Computed values

Compound, Symmetry, Theory, Remark, Energy of formation [eV per atom]
Sr2Al2Te5, P-3m1, optB88-vdW, doubtful: it includes the strain energy of another functional's geometry, -1.05
C4H8N2S4, C2/m, HSE06+D3(BJ), -, -0.04